C9H7N3O (C2/c)
functional: r²SCAN+rVV10
formation energy: -0.1 eV/atom